Simulation summary

wurtzite aluminum nitride (space group P6₃mc, No. 186), Ni_Al defect, q = -2, 1 unpaired spin by DFT-PBEsol (remark: sensitive to a small gap between the defect's levels) → Ni–N bond-stretching force constant (2 nearest N neighbours) 5.4 eV/Å², Ni–N bond-stretching force constant k (3rd closest N atom) 5.6 eV/Å², Ni–N stretching force constant for the 4th nearest N atom 0.6 eV/Å²